| Crystal | Symmetry | Case | Functional | V/N [Å^3/atom] |
|---|---|---|---|---|
| Cs2Cd2SPo2 | C2/m | +2% uniaxial strain along [001] | DFT-HSE06 | 40.6 |